Calculated properties

- U3TaSb5 (space group P6_3/mcm): r2SCAN+rVV10 (remark: the magnetic order is undecided) largest local moment 2.57 μ_B, net magnetization 0.16 T, absolute spin polarisation at the Fermi level 12 %, FM stabilisation energy against the most favourable competing order -3 meV per magnetic atom
- BeAl2C2 (space group Pnma), compare: mixture: LDA against the same mixture LDA energy relative to the mixture of competing phases 34 meV/atom
- ThNI (space group P-3m1): r2SCAN+rVV10 formation energy -1.9 eV/atom
- orthorhombic BaVS3 (space group Cmc2_1): r²SCAN formation energy -1.7 eV/atom
- Rb2Pd3S4 (space group P6_222): HSEsol V/N 24 Å³ per atom
- FePO4 (space group C222), compare: structure: PBEsol against the same structure PBEsol energy relative to the lower-energy structure in its trial report 18 meV/atom
- NaB3C (space group Pnma): r²SCAN V/N 9 Å³ per atom
- SrCa2MoO6 (space group P-1): HSE06 theoretical smallest valence-to-conduction band separation at the same k-point 3.92 eV
- GdCoAl3 (space group Pm-3m): r²SCAN shear modulus μ 47 GPa, E 122 GPa
- Rb2FeCl4 (space group I4/mmm): a test of r2SCAN+U's magnetic order (no splitting calculated) mean altermagnetic spin-splitting energy calculated with the HSE06 hybrid functional 0.000 eV
- Cs2KCoI6 (space group Fm-3m): r²SCAN net magnetization 0.0 μ_B/atom
- LaAcCr2O6 (space group P4_2/mnm): r2SCAN+rVV10 largest local moment 2.30 μ_B, net magnetization 0.00 T, FM stabilisation energy against the most favourable competing order -121 meV per magnetic atom